compound, system, functional, remark, result
dissociation of adsorbed SiH2I2 into SiH2I* and I* on Si-terminated CoSi2(111) bearing 0.7 ⁱPr-DAD per nm², "1.49 nm² cell, iPr-dad: 1,4-diisopropyl-1,4-diazabutadiene", harmonic transition-state theory on RPBE//rev-vdW-DF2, DFT didn't follow the whole path, "log10 of the backward rate constant in s⁻¹ (300 °C, per site at unit coverages) -4.3; log10 of the reaction probability per collision from the gas (300 °C, if the layer doesn't block it) -13.9"
surface step Ru(dmbd)(CO)3* → Ru(CO)3* + dmbd* on Ru(0001), "dmbd: 2,3-dimethylbutadiene", harmonic transition-state theory on RPBE//rev-vdW-DF2, "a ligand is bound by another atom than usual; the path may rise further; only an estimate, as no saddle converged", "log10 of the backward rate constant in s⁻¹ (300 °C, per site at unit coverages) -1.5"
the reaction RuCl2* → RuCl* + Cl* on Ru/Si-terminated CsCl-type RuSi(110) precovered with 14.4 Si per nm², 0.97 nm² cell, harmonic transition-state theory on r²SCAN+rVV10//rev-vdW-DF2, "the same calculation in rev-vdW-DF2 missed its lab check on clean surfaces' barriers; an adsorbed state may be short-lived; the surface itself rearranges; the saddle has no imaginary mode on a rigid slab; a lower path, on which other bonds change too, may exist", "log10 of the backward rate constant in s⁻¹ (300 °C, per site at unit coverages) 1.5"
the reaction SiCl3N(C(CH3)(NCH3))(CH3)* → Me-amd* + SiCl3* on Ni/Si-terminated NiSi(010) (axes b < a < c), "Me-amd: N,N'-dimethylacetamidinate", harmonic transition-state theory on r²SCAN+rVV10//rev-vdW-DF2, the same calculation in rev-vdW-DF2 missed its lab check on barriers; the saddle is mainly another motion than the bond's breaking, "log10 of the backward rate constant in s⁻¹ (300 °C, per site at unit coverages) -9.5; log10 of the reaction probability per collision from the gas (300 °C) -1.0"
RhCl(PF3)2(ads) → Rh(PF3)2(ads) + Cl(ads) on the Rh(100) surface, -, harmonic transition-state theory on rev-vdW-DF2, this method missed its lab check on barriers; a ligand is bound by another atom than usual; it probably has a faster way to split, "log10 of the backward rate constant in s⁻¹ (300 °C, per site at unit coverages) 7.6"
the reaction Si3H8* → SiH3SiH2* + SiH3* on Co/Si-terminated CoSi(100) precovered with 1.9 (EtCp) per nm², 1.56 nm² cell, harmonic transition-state theory on r²SCAN+rVV10//rev-vdW-DF2, the same calculation in rev-vdW-DF2 missed its lab check on clean surfaces' barriers; the slab's lower magnetic state isn't used, "log10 of the backward rate constant in s⁻¹ (300 °C, per site at unit coverages) -1.7; log10 of the reaction probability per collision from the gas (300 °C, if the layer doesn't block it) 0.0"
dissociation of adsorbed AlH(CH3)2 into adsorbed Al(CH3)2 and H on CH2CHCH2-precovered Al/Ni-terminated NiAl(110) (3.2 CH2CHCH2/nm²), cell cross-section 0.94 nm^2, harmonic transition-state theory on optB88-vdW//rev-vdW-DF2, the same calculation in rev-vdW-DF2 missed its lab check on clean surfaces' barriers; the layer rearranges into a lower form than its reference, "log10 of the backward rate constant in s⁻¹ (300 °C, per site at unit coverages) 10.1"
H2* dissociation to 2 H* on (CH3)3CN/Mo(321) at a coverage of 3.0 (CH3)3CN/nm², cell cross-section 1.67 nm^2, harmonic transition-state theory on r²SCAN+rVV10//rev-vdW-DF2, "the same calculation in rev-vdW-DF2 missed its lab check on clean surfaces' barriers; the layer has a lower arrangement that the search missed; the layer rearranges into a higher form than its reference, and a lower one may exist; the search may have missed a lower arrangement of the layer", "log10 of the backward rate constant in s⁻¹ (300 °C, per site at unit coverages) -1.4; log10 of the reaction probability per collision from the gas (300 °C, if the layer doesn't block it) -0.2"
the reaction SiI3CH3* → SiI2CH3* + I* on Si/Ti-terminated C54-TiSi2(131) (axes a < b < c), -, harmonic transition-state theory on optB88-vdW//rev-vdW-DF2, the same calculation in rev-vdW-DF2 missed its lab check on barriers; it probably has a faster way to split; further bonds break past the saddle, "log10 of the backward rate constant in s⁻¹ (300 °C, per site at unit coverages) 1.7; log10 of the reaction probability per collision from the gas (300 °C) 0.0"
the reaction SiH4* → SiH3* + H* on Si-terminated Mo3Si(110) precovered with 17.7 Si per nm², 1.35 nm² cell, harmonic transition-state theory on RPBE//rev-vdW-DF2, the surface itself rearranges; the layer rearranges into a lower form than its reference; the saddle has no imaginary mode on a rigid slab; the search may have missed a lower arrangement of the layer, "log10 of the backward rate constant in s⁻¹ (300 °C, per site at unit coverages) -0.7"
"Si3H8(ads) → SiH3SiHSiH3(ads) + H(ads) on Si-terminated PtSi(011), axes b < a < c, at an F precoverage of 5.1 nm⁻²", cell cross-section 1.58 nm^2, harmonic transition-state theory on rev-vdW-DF2, this method missed its lab check on clean surfaces' barriers, "log10 of the backward rate constant in s⁻¹ (300 °C, per site at unit coverages) 10.4"
reaction Al(CH3)3* → Al(CH3)2* + CH3* on Al/Ir-terminated IrAl(110) precovered with 2.9 CH2CHCH2 per nm², cell cross-section 1.02 nm^2, harmonic transition-state theory on optB88-vdW//rev-vdW-DF2, "the same calculation in rev-vdW-DF2 missed its lab check on clean surfaces' barriers; no saddle, as the path falls straight to the products", "log10 of the backward rate constant in s⁻¹ (300 °C, per site at unit coverages) 5.4; log10 of the reaction probability per collision from the gas (300 °C, if the layer doesn't block it) 0.0"
decomposition of SiH3Cl* to SiH3* + Cl* over silicon-terminated TaSi2(10-12) with preadsorbed bromine (7.9 atoms/nm²), cell cross-section 1.53 nm^2, harmonic transition-state theory on RPBE//rev-vdW-DF2, "the surface itself rearranges; the layer rearranges into a lower form than its reference; an adsorbed state may be short-lived; the layer has a lower arrangement that the search missed; the layer rearranges into a higher form than its reference, and a lower one may exist; may include a further rebuilding of the surface", "log10 of the backward rate constant in s⁻¹ (300 °C, per site at unit coverages) 7.2"
SiH3CH3* → SiH2CH3* + H* step on Si-terminated t-MoSi2(112) at a N(CH3)2 precoverage of 4.0 nm⁻², cell cross-section 1.24 nm^2, harmonic transition-state theory on RPBE//rev-vdW-DF2, "the barrier may be too high, as the path starts above the reactants' lowest state; the saddle has no imaginary mode on a rigid slab; the barrier may be too low, as DFT didn't follow the whole path", "log10 of the backward rate constant in s⁻¹ (300 °C, per site at unit coverages) -0.5; log10 of the reaction probability per collision from the gas (300 °C, if the layer doesn't block it) -22.1"
the reaction CH3C(CH)NH2* → CH2C(CH)NH2* + H* on Al/Cu-terminated θ-CuAl2(101), -, harmonic transition-state theory on optB88-vdW//rev-vdW-DF2, the same calculation in rev-vdW-DF2 missed its lab check on barriers; the surface itself rearranges, "log10 of the backward rate constant in s⁻¹ (300 °C, per site at unit coverages) 6.4"
reaction ScBr* + H* → Sc* + HBr* on Sc/Si-terminated ScSi(010) (axes c < a < b), -, harmonic transition-state theory on RPBE//rev-vdW-DF2, "the path's real top is probably higher; only an estimate, as no saddle converged", "log10 of the backward rate constant in s⁻¹ (300 °C, per site at unit coverages) 12.9"
AlH2(acac)* → AlH2* + acac* on Pt(111), acac: acetylacetonate, harmonic transition-state theory on rev-vdW-DF2, "this method missed its lab check on barriers; a bond is so stretched that an adsorbate may be little more than its pieces; the path may rise further; only an estimate, as no saddle converged; further bonds break past the saddle", "log10 of the backward rate constant in s⁻¹ (300 °C, per site at unit coverages) 1.8"
reaction Ir(MeCp)(cod)* + O* → Ir(cyclo[C(CH2)CHCHCHCH])(cod)* + OH* on Ir(100), "cod: 1,5-cyclooctadiene", harmonic transition-state theory on rev-vdW-DF2, "this method missed its lab check on barriers; an adsorbate's ring lies on the surface, and has nearly left its metal", "log10 of the backward rate constant in s⁻¹ (300 °C, per site at unit coverages) -20.7"
decomposition of N(CH3)2* to CH3NCH2* + H* over silicon-terminated NbSi2(10-12) with preadsorbed nitrogen (5.9 atoms/nm²), cell cross-section 1.53 nm^2, harmonic transition-state theory on optB88-vdW//rev-vdW-DF2, "the same calculation in rev-vdW-DF2 missed its lab check on clean surfaces' barriers; the surface itself rearranges; the layer rearranges into a lower form than its reference; the layer has a lower arrangement that the search missed; the barrier may be too low, as DFT didn't follow the whole path", "log10 of the backward rate constant in s⁻¹ (300 °C, per site at unit coverages) 3.5"
elementary step SiCl2F2* → SiClF2* + Cl* on the Si-terminated (210) surface of HfSi (cell with b < c < a), -, harmonic transition-state theory on RPBE//rev-vdW-DF2, DFT didn't follow the whole path, "log10 of the backward rate constant in s⁻¹ (300 °C, per site at unit coverages) -4.5; log10 of the reaction probability per collision from the gas (300 °C) -9.7"
SiH3N(C(CH3)(NCH(CH3)2))(CH(CH3)2)* → iPr-amd* + SiH3* on Cu(111), "iPr-amd: N,N'-diisopropylacetamidinate", harmonic transition-state theory on RPBE//rev-vdW-DF2, -, "log10 of the backward rate constant in s⁻¹ (300 °C, per site at unit coverages) 3.3; log10 of the reaction probability per collision from the gas (300 °C) -23.5"